According to DFT-HSE06, B7 N4 P3 (I-4m2) (at 3 GPa) has a calculated E_gap of 1.6 eV.
At the DFT-PBEsol level, Ca1 Ga1 N1 (P42/mmc) shows an E_f of -0.5 eV per atom.
At the DFT-HSE06 level, Ni1 Rh1 Y1 (P-6m2) shows a calculated E_gap of 0.0 eV.
At the DFT-r2SCAN level, Al1 Mn1 Si1 (P42/mmc) (remark: doubtful) shows a mean atomic volume of 15 Å³/atom.
According to AK13, Cd2 S2 Te1 Zn1 (I-4m2) has an electron band mass of 0.24 m0.
According to DFT-r2SCAN, cubic Mn2RuSn (F-43m) (-1% biaxial strain in the (111) plane) has a mean atomic volume of 15 Å³/atom.
According to DD-r2SCANH, Mg1 Se3 Te1 Zn3 (Amm2) (-1.5% biaxial strain in the (001) plane) has a calculated E_gap of 2.6 eV.
At the DFT-r2SCAN level, Au1 Cu1 Ni4 Sn2 (Amm2) shows an electronic DOS in a window of about ±0.2 eV centered on the Fermi energy of 0.573 states/eV per atom.
At the DFT-PBEsol level, Be1 Mg1 Se2 (Cm) (remark: without LO-TO splitting) shows a highest Γ-point phonon frequency of 507 cm-1.
At the DFT-PBEsol level, Ba4SrTe5 (R-3m) shows a softest optical mode frequency at q = 0 (negative if unstable) of 36.15 cm-1, a relative permittivity εr (electronic contribution, averaged over directions) of 6.272, a lattice thermal conductivity at room temperature, averaged over x, y and z of 5.286 W/mK, a lattice contribution to the thermal conductivity normal to the c axis at room temperature of 5.289 W/mK, a κph ∥ c at room temperature of 5.279 W/mK and a mean κ_lat of the monoisotopic crystal at room temperature of 5.404 W/mK.
At the DFT-r2SCAN level, Hg2 Se4 Te1 Zn3 (R3m) (at 4 GPa) shows a volume change of -6.161 %.
At the DFT-r2SCAN level, Ge2 Si2 Sn1 (Cm) (at 1 GPa) shows a longest center-to-vertex distance in the Si coordination polyhedron of 2.589 Å and a volume change of -1.331 %.